| Compound | Theory | Fermi-level DOS projected onto Nd 5d orbitals (per eV per Nd atom) | Fermi-level DOS projected onto Os 5d orbitals (per eV per Os atom) | Fermi-level DOS projected onto P 3p orbitals (per eV per P atom) |
|---|---|---|---|---|
| filled skutterudite NdOs4P12 | r2SCAN | 0.084 | 0.32 | 0.24 |